r²SCAN gives the lanthanum nickel arsenide LaNiAs2 in P4/nmm, no. 129 an average QTAIM charge of La of 1.56 e, an average QTAIM charge of Ni of -0.02 e and an average QTAIM charge of As of -0.77 e.
r2SCAN+rVV10 predicts that C11H15BO3 in P-1 has an average QTAIM charge of C of 0.02 e, an average QTAIM charge of H of 0.11 e, an average QTAIM charge of B of 2.30 e and an average QTAIM charge of O of -1.37 e.